DFT results

strontium aluminum sulfide (SrAl₂S₄) in I422, #97 by LDA -> calculated energy gap 3.64 eV
VTeSe in P3̄m1, #164, using the SnTeSe cell parameters by HSE06 -> calculated energy gap 0.00 eV
IrCo5Al2 in Amm2 by HSE12 -> calculated energy gap 0.00 eV
C₁₃H₁₀N₄Te₅ in C2, #5 by rVV10 -> calculated energy gap 1.08 eV